First-principles data

h-boron nitride, nearest-neighbor O_{N}–V_{B} pair, at the measured lattice, charge 0, spin 1, about C2v symmetry, nucleus: B with 3 N at 1.40 to 1.46 Å, 1.4 Å from the atom with the most spin, mean of 2 alike by DFT-HSE06 (remark: in a test radical the isotropic part was over 25% off the all-electron value) -> boron-11 hyperfine tensor eigenvalue closest to zero 0.83 MHz, ¹¹B principal hyperfine component A2 (intermediate in magnitude) -8.68 MHz, ¹¹B principal hyperfine component Azz (largest in magnitude) -11.2 MHz, core spin-polarisation contribution to the ¹¹B Fermi contact term 0.59 MHz
MgO (Fm-3m), B on Mg's site next to Li on Mg's site, charge +1, spin 1/2, about Cs symmetry, nucleus: B with 3 O at 1.39 to 1.42 Å, 2 Mg at 2.41 Å and 1 Li at 2.44 Å, part of the defect, 2.79 Å from the atom with the most spin by DFT-HSE06 (remark: HSE06, which gave the structure, may spread the hole too far; in a test radical the isotropic part was over 25% off the all-electron value) -> boron-11 hyperfine tensor eigenvalue closest to zero -0.81 MHz, ¹¹B principal hyperfine component A2 (intermediate in magnitude) -1.17 MHz, ¹¹B principal hyperfine component Azz (largest in magnitude) 1.69 MHz, core spin-polarisation contribution to the ¹¹B Fermi contact term 0.12 MHz